When takedaite (Ca3(BO3)2) (gap: HSE06, wavelength: 589, thickness: 500) is calculated with r²SCAN, the computed Kane energy at the minimum direct band gap is 0.01 eV.
We ran r²SCAN on orthorhombic SiC [Pnma] (gap: HSE06, wavelength: 589, thickness: 500) and found that its computed Kane energy at the minimum direct band gap is 0.00 eV.
We ran r2SCAN+rVV10 on triclinic K5LiIn2NHS5 [P1] (gap: HSE06, wavelength: 589, thickness: 500) and found that its computed Kane energy at the minimum direct band gap is 0.58 eV.
We ran r²SCAN on ScIn7O12 [R-3] (gap: HSE06, wavelength: 589, thickness: 500) and found that its computed Kane energy at the minimum direct band gap is 0.00 eV.